DFT results

- (Mg, W) co-doped anatase TiO2 (1 Mg_Ti + 1 W_Ti in 8 f.u.), energetically most favorable arrangement found, stress-free cell (P-42m), referred to ideal anatase axes with a ≤ b, mechanically clamped single-domain response at 0 K: DFT-LDA (remark: the same calculation in r2SCAN+rVV10 missed its lab check) secant permittivity along b between ±1 MV/cm 43.1, b-axis polarization induced by an electric field of 1 MV/cm 3.73 μC/cm2, energy storage density at 1 MV/cm along b 1.85 J/cm³
- rutile TiO2 with 2 B for Ti and 1 O vacancy in 16 formula units, lowest arrangement found, stress-free, space group P1, the ideal rutile cell's axes a ≤ b, single domain at 0 K and fixed strain: DFT-LDA (remark: the same calculation in r2SCAN+rVV10 missed its lab check; the cell is polar, so this may be a frozen ferroelectric's response; undoped rutile TiO2 comes out much too soft) c-axis large-signal dielectric constant κ for a ±1 MV/cm field swing 79.0, induced dipole moment per unit volume at 1 MV/cm along +c or −c, whichever is dielectrically stiffer 6.85 μC/cm2, energy-storage density W at E = 1 MV/cm (E ∥ c, stiffer polarity) 3.40 J/cm³, P_ind (1 MV/cm, c axis, softer polarity) 6.97 μC/cm2, dielectric energy storage density at 1 MV/cm along the more polarizable of the +c and −c directions 3.49 J/cm³
- Mg-doped anatase TiO2 (1 Mg substituting for Ti and 1 interstitial Mg per 16 formula units), lowest arrangement found, stress-free, space group Pmm2, the ideal anatase cell's axes a ≤ b, single domain at 0 K and fixed strain: DFT-LDA (remark: the same calculation in r2SCAN+rVV10 missed its lab check; the cell is polar, so this may be a frozen ferroelectric's response) large-signal ε_r (E ∥ a, ±1 MV/cm) 66.3, induced polarization P_ind (1 MV/cm, E ∥ a) 5.78 μC/cm2, volumetric energy density on charging to 1 MV cm⁻¹ along a 2.77 J/cm³
- rutile TiO2 with 1 Al for Ti and 1 interstitial H in 8 formula units, lowest arrangement found, (001) film at 0% biaxial strain, space group P1, the ideal rutile cell's axes a ≤ b, single domain at 0 K and fixed strain: DFT (PBEsol) (remark: the same calculation in r2SCAN+rVV10 missed its lab check; undoped rutile TiO2 comes out much too soft) secant permittivity along the film normal between ±1 MV/cm 153, through-thickness polarization induced by a 1 MV/cm field (polarity with the weaker response) 13.39 μC/cm2, energy stored per unit volume at a through-thickness field of 1 MV/cm of the stiffer polarity 6.21 J/cm³
- perovskite SrHfO3, (110) film at 0% biaxial strain, space group P-1, pseudocubic axes a ≤ b, single domain at 0 K and fixed strain: DFT-LDA (remark: not checked against measurements) secant permittivity along the film normal between ±1 MV/cm 28.6, change in out-of-plane polarization from 0 to 1 MV/cm 2.45 μC/cm2, dielectric energy storage density under a field of 1 MV/cm perpendicular to the film 1.23 J/cm³
- perovskite-phase SrTiO3 with Ba occupying 1 of the Sr sites in 8 formula units, stress-free, space group R3, pseudocubic axes a ≤ b ≤ c, single domain at 0 K and fixed strain: DFT (PBEsol) (remark: the same calculation in r2SCAN+rVV10 missed its lab check; functionals disagree on how polar it is; seems to include a switch that may be irreversible; the cell is polar, so this may be a frozen ferroelectric's response; its symmetry isn't settled; omits the quantum motion that keeps real SrTiO3 non-polar) c-axis large-signal dielectric constant κ for a ±1 MV/cm field swing 269, induced dipole moment per unit volume at 1 MV/cm along +c or −c, whichever is dielectrically stiffer 10.00 μC/cm2, energy-storage density W at E = 1 MV/cm (E ∥ c, stiffer polarity) 4.18 J/cm³, P_ind (1 MV/cm, c axis, softer polarity) 37.39 μC/cm2, dielectric energy storage density at 1 MV/cm along the more polarizable of the +c and −c directions 3.92 J/cm³
- perovskite SrZrO3 with 4 Ba for Sr in 8 formula units, one quasi-random cell, stress-free, space group Pmm2, pseudocubic axes a ≤ b ≤ c, single domain at 0 K and fixed strain: r2SCAN+rVV10 with PBEsol's Born charges and ε∞ (remark: not checked against measurements) large-signal ε_r (E ∥ a, ±1 MV/cm) 50.5, induced polarization P_ind (1 MV/cm, E ∥ a) 4.39 μC/cm2, volumetric energy density on charging to 1 MV cm⁻¹ along a 2.18 J/cm³
- perovskite-phase CaTiO3 with Sn occupying 1 of the Ti sites in 8 formula units, stress-free, space group P1, pseudocubic axes a ≤ b ≤ c, single domain at 0 K and fixed strain: DFT (PBEsol) (remark: the same calculation in r2SCAN+rVV10 missed its lab check; functionals disagree on how polar it is; the cell is polar, so this may be a frozen ferroelectric's response; r2SCAN+rVV10 overestimates undoped CaTiO3's permittivity) large-signal ε_r (E ∥ a, ±1 MV/cm) 162, electric-field-induced polarisation at 1 MV/cm along the stiffer of the ±a directions 13.96 μC/cm2, stored energy density ∫E dP from 0 to 1 MV/cm along a, in the stiffer sense 5.50 J/cm³, ΔP_a at E = 1 MV/cm (softer polarity) 14.53 μC/cm2, ESD at 1 MV/cm along a (softer bias polarity) 5.24 J/cm³